Calculated properties

Within ωB97X-D3(BJ), a ligand-exchange intermediate for MoHCl3(g) + AlH3(g) → MoH2Cl2(g) + AlH2Cl(g) (triplet PES, product bonds already made and reactant bonds still in place) is found to have a S − ΣS(free reactants) at 298 K, 1 bar of -140.2 J/(mol K), a r(Mo–Al) for the extra bond linking the two reactants of 2.91 Å, a MBO(Mo–Al) for the additional bond between reactants 1 and 2 of 0.27, a q_Hirshfeld (first reactant fragment) of 0.05 e and a net unpaired spin population on the atoms from the first reactant of 1.95.
Within ωB97X-D3(BJ), the product complex of the gas-phase ligand exchange SiF4 + Al(N(CH3)2)3 → SiF3N(CH3)2 + Al(N(CH3)2)2F (singlet state) is found to have a S − ΣS(free reactants) at 298 K, 1 bar of -186.6 J/(mol K), a r(Si–N) for the extra bond linking the two reactants of 1.99 Å, a MBO(Si–N) for the additional bond between reactants 1 and 2 of 0.72 and a q_Hirshfeld (first reactant fragment) of -0.41 e.
the reactant complex of the gas-phase oxidative addition Pt(acac)2 + CH3OH → PtH(CH3O)(acac)2 (singlet; acac: acetylacetonate) was studied in ωB97X-D3(BJ), where its S − ΣS(free reactants) at 298 K, 1 bar equals -133.6 J/(mol K) and its q_Hirshfeld (first reactant fragment) equals 0.07 e.
the product complex of the gas-phase abstraction Pt(CH3)2(cod) + O → Pt(cyclo[CH2CH2CHCHCH2CHCHCH])(CH3)2 + OH (triplet; cod: 1,5-cyclooctadiene) was studied in ωB97X-D3(BJ), where its S − ΣS(free reactants) at 298 K, 1 bar equals -100.1 J/(mol K), its r(Pt–O) for the extra bond linking the two reactants equals 2.17 Å, its MBO(Pt–O) for the additional bond between reactants 1 and 2 equals 0.75, its q_Hirshfeld (first reactant fragment) equals 0.41 e and its net unpaired spin population on the atoms from the first reactant equals 1.65.